{"formula": "clean (0001) surface of ruthenium", "case": "C atom (in CO; bonded to O, and to Ru of the surface) of the adsorbed product of the step Ni(CO)4 → Ni(CO)3* + CO*, at a coverage of 0.99/nm²", "xc": "r2SCAN ΔSCF on r2SCAN+rVV10 geometries", "remark": "its lab check passed, but had no case like this; the product may have lower forms", "C 1s core-level binding energy relative to EF (calibrated against one experimental peak) [eV]": 285.57}
{"formula": "V_O + N near the interface of a-SiO2 on a-InGaZnO4 (model 2)", "case": "at a depth of 1.3 Å in amorphous InGaZnO4 from interface 2", "xc": "TASK", "remark": "one site in one model; includes a wider rearrangement of the stack; the same calculation in HSE06 missed its lab check", "(+2/-1) charge transition level above the a-InGaZnO4 VBM [eV]": 1.08}